DFT results

We ran harmonic transition-state theory on r2SCAN+rVV10//rev-vdW-DF2 on SiHI* dissociation to SiI* + H* on Ni-terminated δ-Ni$_2$Si(100) (cell axes ordered b < a < c) (remark: the same calculation in rev-vdW-DF2 missed its lab check on barriers; a bond is so stretched that an adsorbate may be little more than its pieces) and found that its log10 of the reverse reaction rate per site in s⁻¹ at unit coverages and 300 °C is 11.8.
When one Na interstitial in phosphorus-doped silica glass with one P per eight Si (charge q = +1, E$_F$ − E$_{VBM}$ = E$_g$/2, mean of the per-cell minimum-energy sites) is calculated with PBEsol on r2SCAN geometries (remark: not checked against measurements; the glass is a bond-switching model), the heat of solution relative to bulk Na is -1.90 eV and the insertion energy relative to an isolated Na atom is -3.06 eV.
We ran a mean-field microkinetic model on RPBE//rev-vdW-DF2 (worse than guessing on published processes) on thermal ALD of IrAl on Al/Ir-terminated IrAl(110) from IrCp(CO)2, then AlCl3, then H2 (doses: 10 Pa for 2 s then 100 Pa for 10 s then 100 Pa for 10 s, with 5 s purges) (remark: this model missed its lab check; the model has no sink for the precursor's carbon, so any that stays limits growth; no growth of IrAl; that may be false, as this functional puts deposition too far uphill) and found that its net Al loading per cycle at T = 100 °C is 0.00 atoms/nm² and its net Ir loading per cycle at T = 100 °C is 0.00 atoms/nm².
We ran DD-PBE0 on oxygen vacancy in amorphous indium–zinc oxide (In:Zn atomic ratio 5:1) (174-atom supercell, sample 7, E$_F$ at the CBM, referenced to ½O$_2$) (remark: a learned potential made the glass; not checked against measurements; corrected for the glass's own relaxation) and found that its E$_f$ at the most stable site (q = +2) is 1.42 eV.
When the reaction Co(tmeda)Cl2* + Si* → Co(tmeda)Cl* + SiCl* on Si-terminated CoSi2(111) (tmeda: tetramethylethylenediamine) is calculated with harmonic transition-state theory on r2SCAN+rVV10//rev-vdW-DF2 (remark: the same calculation in rev-vdW-DF2 missed its lab check on barriers; only an estimate, as no saddle converged), the log10 of the forward rate constant in s⁻¹ at 200 °C, per site at unit coverages is 7.9, the log10 of the forward rate constant in s⁻¹ at 300 °C, per site at unit coverages is 8.3, the log10 of the forward rate constant in s⁻¹ at 400 °C, per site at unit coverages is 8.7 and the log10 of the reverse reaction rate per site in s⁻¹ at unit coverages and 300 °C is 3.1.
We ran PW6B95-D3(BJ)//ωB97X-D3(BJ) on the gas-phase reaction MoOF4 + Si(OH)3(Si(OH)3) → MoO(Si(OH)3)F3 + SiF(OH)3 (second reactant: a molecular model of an oxygen vacancy, which is an Si-Si bond; surface modeled: silica) (remark: not checked against measurements) and found that its ΔH$_r$(T = 298 K) is -90.9 kJ/mol.
When a 4-layer stack of GaS in AbbA BccB AbbA BccB stacking (sites lettered from the bottom, anions in capitals) is calculated with r2SCAN+rVV10 (remark: not checked against measurements), the CBM weight on layer 1 from the bottom is 6 %, the CBM weight on layer 2 from the bottom is 46 %, the CBM weight on layer 3 from the bottom is 40 % and the CBM weight on layer 4 from the bottom is 8 %.
We ran LAK on r2SCAN geometries on an O atom (bonded to 2 In and 1 Ga; to 2 In, 1 Ga and 1 Zn without the defect; 3.18 Å from the defect) at an O vacancy holding one H (charge +1; as H on metal; the missing O was bonded to 1 In and 3 Zn; nearest metals Zn at 1.9 Å, In at 1.9 Å, Zn at 2.0 Å, Zn at 3.1 Å and Zn at 3.2 Å) in amorphous InGaZnO4 of low density (4.75 g/cm³) (remark: such values missed their lab check; a learned potential made the glass) and found that its C_Q(¹⁷O) is 4.27 MHz.
When La on Al's site in a stack of amorphous Al$_2$O$_3$ between Mo(110) electrodes with 6.2 more O per nm² (N = 8.9×10¹³ cm⁻², a-Al$_2$O$_3$ site coordinated to 5 O, 5.5 Å from the electrode's outermost plane at interface 1) is calculated with HSE06 (remark: one site in one model; the defect moves or rebonds away from this site; another charge is nearly as low), the number of electrons transferred from the defect to the electrode (Bader) is -0.20, the shortest interatomic distance from the La atom to a bonded neighbor, O is 2.28 Å and the atoms-in-molecules (AIM) net charge on the lanthanum atom is 2.28 e.
We ran r2SCAN on HSE06 geometries on a V$_{Si}$-Cl$_{C}$ pair in 4H-silicon carbide [P6$_3$mc] (4H polytype, charge 0, spin 1/2, on the hexagonal site of C and the quasi-cubic site of Si, about C1 symmetry, nucleus: Si with 4 C at 1.83 to 1.90 Å, 1.83 Å from the atom with the most spin) and found that its net spin within the atom's Voronoi cell is 0.004 electrons.
When an inhibitor layer of chlorotrimethylsilane (bound by SiMe3Cl → SiC3H9* + Cl*) on bare copper(111) (1.48 nm² surface unit cell, packing density 0.7 molecules/nm²) is calculated with r2SCAN+rVV10 (remark: this layer may not form), the vacuum level relative to the Fermi level, E$_{vac}$ − E$_F$ is 4.59 eV.
When MoCl5 adsorbed on a full inhibitor layer of acetylacetone (enol) (bound by Hacac → C5H7O2* + ½ H2; 3.4 per nm²) on clean TiN(100) (A = 1.78 nm², P = 10 Pa) is calculated with transition-state theory on r2SCAN+rVV10 (remark: not checked against measurements; each molecule is taken to wait as the bound ion; the adsorbed precursor is ionized, so this holds only at about one per cell; with estimated vibrations), the log10(θ) at adsorption-desorption equilibrium for the intact molecule, 400 °C, reactions ignored is 0.0.